A neutral magnesium-site vacancy (site 2 of 2) in MgCd₂S₃ (Cm, No. 8) (supercell size: 36 atoms) was studied in optPBE-vdW (remark: doubtful: the moment doesn't fit the electron count, so bands are partly filled on this k-mesh), where its total magnetic moment per cell equals 1.515 μ_B and its largest on-site spin moment equals 0.184 μ_B.
A neutral gallium-on-phosphorus antisite defect (next to 4 In) in In₃Ga₂P₂Sb₃ (Cm, No. 8) (supercell size: 30 atoms) was studied in r2SCAN meta-GGA (remark: doubtful: the moment doesn't fit the electron count, so bands are partly filled on this k-mesh), where its total magnetic moment per cell equals 0.759 μ_B and its largest on-site spin moment equals 0.114 μ_B.
A cadmium-on-iron substitution in La₂FeAlO₆ (I4/m, No. 87) (1-in-4 replacement) was studied in DFT (PBEsol) (remark: not the ground state), where its total magnetic moment per cell equals 14 μ_B and its largest on-site spin moment equals 3.788 μ_B.
Within PBEsol+U, a chromium-on-silicon substitution in Mg₂SiO₄ (P-3m1, No. 164) (1-in-6 replacement) is found to have a total magnetic moment per cell of 2 μ_B and a largest on-site spin moment of 1.955 μ_B.
Within r2SCAN+rVV10, a zinc-on-indium substitution in BaInCrF₆ (P3m1, No. 156) (1-in-6 replacement) is found to have a total magnetic moment per cell of 19 μ_B and a largest on-site spin moment of 2.536 μ_B.
Within SOGGA11, an arsenic-on-germanium substitution (site 1 of 2) in Mn₃Fe₃Ge₂ (P-6m2, No. 187) (1-in-6 replacement) (remark: doubtful) is found to have a total magnetic moment per cell of 35.17 μ_B.
B substituting for Ge in orthorhombic CuGeO3 (Pmma) (1 in 8) was studied in r2SCAN+D3(BJ) (remark: not the ground state), where its total magnetic moment per cell equals 7 μ_B and its largest on-site spin moment equals 0.661 μ_B.
A lithium-on-molybdenum substitution in hexagonal MoTe₂ (1-in-8 replacement) was studied in r2SCAN+rVV10 (remark: doubtful: the moment doesn't fit the electron count, so bands are partly filled on this k-mesh), where its total magnetic moment per cell equals 3.125 μ_B and its largest on-site spin moment equals 0.755 μ_B.